DFT results

At the DD-r²SCAN level, a Ti–La defect pair (TiZr–LaZr) in baddeleyite (ZrO2) (energetically preferred configuration in each charge state) (remark: the supercell may bias an open shell's anisotropy; not checked against measurements) shows a sensitivity of the defect formation energy to biaxial tensile strain in the (001) plane, charge state -2, electron chemical potential at the VBM of -238 meV/% and a dE_f/dε (uniaxial stress ∥ [100], tensile ε > 0, q = -2, EF = E_VBM) of -142 meV/%. At the hybrid DFT (HSE06) level, a Ta–In defect pair (TaHf–InHf) in monoclinic HfO2 (P2_1/c) (energetically preferred configuration in each charge state) (remark: the supercell may bias an open shell's anisotropy; not checked against measurements) shows a sensitivity of the defect formation energy to biaxial tensile strain in the (001) plane, charge state +1, electron chemical potential at the VBM of 44 meV/% and a dE_f/dε (uniaxial stress ∥ [100], tensile ε > 0, q = +1, EF = E_VBM) of 18 meV/%.